Relaxed structures from a DFT study of one impact of a neutral 25 eV Ar atom on α-cristobalite SiO2(101) with 4.9 Si-H per nm²; incident along the normal, on a line that passes 0.66 Å from H 0.8 Å above the top and 1.16 Å from Si 0.5 Å below the top

They can include metastable forms, forms that only their symmetry keeps from distorting, and reference structures, such as a clean host or a free molecule. Many lattices were held, and may come from another functional. Learned potentials proposed many of the starting structures, and made any amorphous part.

A slab (16 H, 88 O and 48 Si atoms), relaxed in r2SCAN with the first 40 atoms held:
152
Lattice="12.8567 0 0 -2.0524 12.6918 0 0 0 26.1" pbc="T T F"
H 7.08 2.814 2
H 3.353 5.987 2
H -0.375 9.16 2
H 8.755 12.333 2
H 1.73 0.184 2.474
H 10.859 3.357 2.474
H 7.132 6.53 2.474
H 3.405 9.703 2.474
O 5.86 1.102 3.332
O 2.133 4.275 3.332
O 11.262 7.448 3.332
O 7.535 10.621 3.332
Si 6.589 2.542 3.355
Si 2.862 5.715 3.355
Si -0.866 8.888 3.355
Si 8.264 12.061 3.355
Si 2.254 0.294 3.843
O 9.266 0.518 3.773
Si 11.383 3.467 3.843
O 5.539 3.691 3.773
Si 7.656 6.64 3.843
O 1.812 6.864 3.773
Si 3.929 9.813 3.843
O 10.941 10.037 3.773
O 0 2.816 3.898
O 9.129 5.989 3.898
O 5.402 9.162 3.898
O 1.675 12.335 3.898
Si 5.232 0.017 4.345
O 2.383 1.84 4.29
Si 1.505 3.19 4.345
O 11.512 5.013 4.29
Si 10.634 6.363 4.345
O 7.785 8.186 4.29
Si 6.907 9.536 4.345
O 4.058 11.358 4.29
O 7.806 2.577 4.414
O 4.078 5.75 4.414
O 0.351 8.923 4.414
O 9.48 12.096 4.414
Si 9.103 1.716 4.854
O 10.414 2.668 4.879
Si 5.376 4.889 4.854
O 6.687 5.84 4.879
Si 1.648 8.061 4.854
O 2.959 9.013 4.879
Si 10.778 11.235 4.854
O -0.768 12.187 4.879
O 5.284 0.644 5.836
O 1.557 3.817 5.836
O 10.688 6.99 5.836
O 6.96 10.163 5.837
O 8.891 1.117 6.343
O 5.163 4.288 6.342
O 1.435 7.46 6.342
O 10.566 10.637 6.344
Si 4.725 0.392 7.33
O 0.223 2.148 7.328
Si 0.998 3.565 7.33
O 9.352 5.321 7.329
Si 10.129 6.738 7.33
O 5.625 8.494 7.329
Si 6.401 9.911 7.33
O 1.898 11.667 7.328
O 3.711 1.576 7.749
O -0.014 4.75 7.748
O 9.116 7.924 7.748
O 5.387 11.096 7.748
Si 9.514 1.3 7.83
Si 5.787 4.471 7.828
Si 2.059 7.645 7.828
Si -1.668 10.819 7.83
O 10.98 0.623 7.935
O 7.253 3.796 7.934
O 3.525 6.969 7.934
O -0.202 10.142 7.935
O 9.678 2.867 8.183
O 5.95 6.039 8.182
O 2.223 9.213 8.181
O -1.503 12.386 8.184
Si 12.499 1.023 8.329
Si 8.772 4.196 8.329
Si 5.044 7.368 8.328
Si 1.317 10.541 8.328
O 5.943 0.426 8.385
O 2.216 3.598 8.385
O 11.346 6.772 8.385
O 7.619 9.945 8.385
Si 3.518 2.76 8.831
Si -0.208 5.934 8.831
Si 8.921 9.107 8.831
Si 5.193 12.28 8.831
O 8.534 0.57 8.893
O 4.807 3.742 8.892
O 1.08 6.916 8.893
O 10.209 10.09 8.894
O -0.258 1.606 9.834
O 8.871 4.778 9.834
O 5.144 7.951 9.834
O 1.416 11.123 9.834
O 3.267 2.167 10.314
O -0.46 5.34 10.314
O 8.669 8.513 10.314
O 4.942 11.686 10.314
Si 11.964 1.364 11.299
O 7.44 3.126 11.26
Si 8.237 4.537 11.299
O 3.713 6.299 11.261
Si 4.509 7.71 11.299
O -0.013 9.472 11.261
Si 0.782 10.883 11.299
O 9.116 12.645 11.26
O 10.949 2.574 11.653
O 7.222 5.747 11.653
O 3.494 8.92 11.654
O -0.233 12.092 11.654
O 5.342 1.62 11.849
Si 3.877 2.307 11.806
O 1.614 4.793 11.849
Si 0.149 5.48 11.806
O 10.744 7.966 11.849
Si 9.279 8.653 11.806
O 7.016 11.139 11.849
Si 5.552 11.826 11.806
O 7.754 0.686 12.247
O 4.027 3.859 12.247
O 0.299 7.032 12.247
O 9.429 10.206 12.247
Si 6.845 2.03 12.305
Si 3.118 5.203 12.305
Si -0.609 8.376 12.305
Si 8.52 11.549 12.305
O 0.262 1.361 12.438
O 9.392 4.534 12.437
O 5.664 7.707 12.437
O 1.937 10.88 12.437
Si 1.62 0.54 12.804
O 2.89 1.55 12.841
Si 10.75 3.713 12.803
O 12.02 4.723 12.841
Si 7.022 6.886 12.803
O 8.292 7.897 12.841
Si 3.295 10.059 12.804
O 4.565 11.07 12.841
H 6.865 2.568 13.674
H 3.137 5.741 13.674
H -0.589 8.914 13.674
H 8.54 12.087 13.674
H 10.603 3.113 14.133
H 6.876 6.287 14.134
H 3.148 9.462 14.135
H -0.58 12.635 14.135

A slab after an impact (15 H, 88 O and 48 Si atoms, net moment 1 μB), relaxed in r2SCAN with the first 40 atoms held:
151
Lattice="12.8567 0 0 -2.0524 12.6918 0 0 0 26.1" pbc="T T F"
H 7.08 2.814 2
H 3.353 5.987 2
H -0.375 9.16 2
H 8.755 12.333 2
H 1.73 0.184 2.474
H 10.859 3.357 2.474
H 7.132 6.53 2.474
H 3.405 9.703 2.474
O 5.86 1.102 3.332
O 2.133 4.275 3.332
O 11.262 7.448 3.332
O 7.535 10.621 3.332
Si 6.589 2.542 3.355
Si 2.862 5.715 3.355
Si -0.866 8.888 3.355
Si 8.264 12.061 3.355
Si 2.254 0.294 3.843
O 9.266 0.518 3.773
Si 11.383 3.467 3.843
O 5.539 3.691 3.773
Si 7.656 6.64 3.843
O 1.812 6.864 3.773
Si 3.929 9.813 3.843
O 10.941 10.037 3.773
O 0 2.816 3.898
O 9.129 5.989 3.898
O 5.402 9.162 3.898
O 1.675 12.335 3.898
Si 5.232 0.017 4.345
O 2.383 1.84 4.29
Si 1.505 3.19 4.345
O 11.512 5.013 4.29
Si 10.634 6.363 4.345
O 7.785 8.186 4.29
Si 6.907 9.536 4.345
O 4.058 11.358 4.29
O 7.806 2.577 4.414
O 4.078 5.75 4.414
O 0.351 8.923 4.414
O 9.48 12.096 4.414
Si 5.378 4.895 4.85
Si 10.78 11.24 4.848
Si 9.103 1.718 4.858
O 10.415 2.669 4.878
O 6.688 5.846 4.878
Si 1.656 8.064 4.861
O 2.955 9.029 4.877
O -0.768 12.192 4.878
O 5.277 0.636 5.845
O 1.557 3.814 5.844
O 10.677 6.973 5.85
O 6.937 10.137 5.854
O 5.163 4.33 6.347
O 10.564 10.664 6.34
O 8.897 1.139 6.357
O 1.512 7.48 6.365
O 0.459 1.993 7.335
Si 4.84 0.297 7.365
Si 1.118 3.469 7.364
O 9.572 5.156 7.371
Si 10.234 6.63 7.369
O 5.832 8.342 7.414
Si 6.51 9.809 7.38
O 2.131 11.513 7.365
O 7.359 3.774 7.737
O -0.088 10.127 7.732
O 11.096 0.62 7.758
Si 9.595 1.223 7.823
Si 5.872 4.405 7.802
Si -1.581 10.743 7.793
O 3.752 1.361 7.904
O 0.041 4.545 7.908
O 3.637 6.951 7.918
Si 2.148 7.576 7.859
O 9.15 7.703 7.901
O 5.441 10.897 7.912
O 6.124 0.395 8.341
Si 12.582 0.943 8.317
Si 8.82 4.108 8.347
Si 1.372 10.47 8.34
O -1.483 12.26 8.341
O 9.684 2.744 8.363
O 2.392 3.546 8.357
O 5.994 5.918 8.36
O 11.509 6.712 8.359
Si 5.136 7.286 8.424
O 2.235 9.107 8.368
O 7.797 9.891 8.357
O 4.985 3.532 8.824
O 10.398 9.867 8.819
O 8.718 0.362 8.877
Si 3.635 2.651 8.869
Si -0.106 5.824 8.886
O 1.232 6.729 8.886
Si 9.041 8.995 8.865
Si 5.3 12.185 8.873
O 12.563 1.58 9.807
O 8.7 4.719 9.845
O 1.25 11.096 9.829
O 5.132 7.886 9.936
O 3.369 2.174 10.388
O -0.4 5.338 10.399
O 8.788 8.522 10.389
O 4.956 11.711 10.381
O 9.209 12.489 11.222
Si 11.958 1.264 11.273
Si 8.173 4.415 11.347
Si 0.777 10.794 11.348
O 7.413 2.986 11.377
O 3.777 6.152 11.395
Si 4.517 7.591 11.409
O 0.099 9.325 11.405
O 10.877 2.405 11.653
O 7.145 5.575 11.809
O 3.446 8.738 11.811
O 7.056 11.09 11.843
O -0.306 11.902 11.815
Si 3.89 2.218 11.917
Si 0.161 5.385 11.917
Si 9.319 8.584 11.913
Si 5.578 11.752 11.873
O 5.34 1.513 12.034
O 1.631 4.718 12.016
O 10.789 7.926 12.024
Si 8.554 11.493 12.345
O 7.756 0.576 12.435
O 0.249 1.286 12.415
O 4.025 3.743 12.447
O 9.388 4.409 12.42
O 9.425 10.12 12.432
O 2.031 10.884 12.374
Si 6.848 1.922 12.464
Si 3.142 5.105 12.464
O 0.297 6.908 12.453
O 5.675 7.604 12.543
Si -0.553 8.288 12.472
Si 10.717 3.556 12.798
Si 1.563 0.439 12.866
O 2.858 1.405 12.855
O 12 4.545 12.851
Si 7.023 6.771 12.906
O 8.315 7.745 12.857
Si 3.296 9.981 12.852
O 4.635 10.893 12.86
H 6.896 2.496 13.816
H 3.169 5.679 13.815
H -0.509 8.862 13.825
H 10.554 2.954 14.125
H 3.065 9.494 14.215
H -0.684 12.631 14.229
H 6.911 6.237 14.266

A slab after an impact (15 H, 88 O and 48 Si atoms, net moment 1 μB), relaxed in r2SCAN with the first 40 atoms held:
151
Lattice="12.8567 0 0 -2.0524 12.6918 0 0 0 26.1" pbc="T T F"
H 7.08 2.814 2
H 3.353 5.987 2
H -0.375 9.16 2
H 8.755 12.333 2
H 1.73 0.184 2.474
H 10.859 3.357 2.474
H 7.132 6.53 2.474
H 3.405 9.703 2.474
O 5.86 1.102 3.332
O 2.133 4.275 3.332
O 11.262 7.448 3.332
O 7.535 10.621 3.332
Si 6.589 2.542 3.355
Si 2.862 5.715 3.355
Si -0.866 8.888 3.355
Si 8.264 12.061 3.355
Si 2.254 0.294 3.843
O 9.266 0.518 3.773
Si 11.383 3.467 3.843
O 5.539 3.691 3.773
Si 7.656 6.64 3.843
O 1.812 6.864 3.773
Si 3.929 9.813 3.843
O 10.941 10.037 3.773
O 0 2.816 3.898
O 9.129 5.989 3.898
O 5.402 9.162 3.898
O 1.675 12.335 3.898
Si 5.232 0.017 4.345
O 2.383 1.84 4.29
Si 1.505 3.19 4.345
O 11.512 5.013 4.29
Si 10.634 6.363 4.345
O 7.785 8.186 4.29
Si 6.907 9.536 4.345
O 4.058 11.358 4.29
O 7.806 2.577 4.414
O 4.078 5.75 4.414
O 0.351 8.923 4.414
O 9.48 12.096 4.414
Si 1.649 8.066 4.849
Si 10.779 11.237 4.849
Si 9.103 1.719 4.851
O 10.415 2.668 4.878
Si 5.379 4.892 4.854
O 6.684 5.849 4.877
O 2.959 9.016 4.878
O -0.768 12.19 4.879
O 5.302 0.622 5.847
O 1.574 3.808 5.841
O 10.667 7.003 5.844
O 6.97 10.136 5.85
O 8.871 1.148 6.345
O 5.201 4.298 6.348
O 1.426 7.48 6.338
O 10.57 10.638 6.337
Si 1.052 3.552 7.348
O 9.388 5.327 7.336
Si 4.842 0.414 7.381
O 0.272 2.141 7.364
Si 10.173 6.74 7.365
Si 6.494 9.939 7.382
O 5.712 8.537 7.511
O 2.074 11.673 7.518
O 11.045 0.606 7.748
Si 9.59 1.312 7.789
O 3.793 1.58 7.765
Si 5.845 4.481 7.827
O 0.038 4.733 7.773
O 3.596 6.962 7.77
Si 2.122 7.635 7.793
O -0.089 10.158 7.755
Si -1.568 10.813 7.778
O 5.478 11.135 7.768
O 7.304 3.786 7.923
O 9.175 7.896 7.899
O 9.759 2.875 8.172
O 6.016 6.047 8.189
O 2.299 9.188 8.202
O -1.421 12.375 8.165
Si 12.524 0.974 8.298
Si 8.821 4.186 8.324
O 6.107 0.526 8.387
O 2.273 3.576 8.404
O 11.423 6.749 8.391
Si 5.06 7.341 8.364
O 7.766 10.018 8.382
Si 1.373 10.504 8.369
Si 3.596 2.762 8.849
O 8.69 0.574 8.914
O 4.863 3.768 8.898
Si -0.124 5.925 8.855
O 1.174 6.896 8.879
Si 9.037 9.159 8.9
O 10.377 10.073 8.892
Si 5.321 12.324 8.852
O 12.462 1.442 9.84
O 8.883 4.764 9.834
O 4.971 7.793 9.909
O 1.258 10.972 9.91
O 3.42 2.144 10.334
O 5.098 11.702 10.332
O -0.32 5.346 10.354
O 8.8 8.688 10.43
O 7.418 3.084 11.221
Si 8.213 4.494 11.278
Si 11.956 1.289 11.363
Si 4.47 7.683 11.435
Si 0.773 10.839 11.441
O 7.17 5.681 11.634
O 3.615 6.33 11.606
O 0.065 9.402 11.613
O 9.236 12.525 11.567
O 10.874 2.458 11.664
O 3.535 8.943 11.805
O -0.248 12.042 11.808
Si 3.963 2.281 11.853
Si 0.175 5.389 11.897
Si 5.65 11.839 11.851
O 5.409 1.572 12.017
O 1.624 4.677 12.033
O 10.79 7.926 12.024
Si 9.335 8.625 11.958
O 7.077 11.092 12.016
O 7.887 0.705 12.25
Si 6.934 2.016 12.345
O 4.114 3.841 12.261
O 0.334 1.448 12.404
O 9.352 4.459 12.434
O 0.313 6.91 12.439
O 5.733 7.716 12.449
Si 3.116 5.096 12.518
O 2.024 10.969 12.456
Si -0.575 8.262 12.565
O 9.442 10.106 12.621
Si 8.553 11.472 12.6
Si 10.691 3.612 12.803
O 11.977 4.592 12.829
Si 7.024 6.801 12.808
Si 1.633 0.582 12.86
O 2.931 1.549 12.855
O 8.336 7.738 12.862
Si 3.346 10.137 12.888
O 4.618 11.133 12.869
H 7.048 2.597 13.691
H 3.136 5.456 13.943
H -0.591 8.704 13.966
H 10.529 3.025 14.136
H 6.843 6.174 14.121
H 1.436 0.085 14.225
H 3.186 9.611 14.249
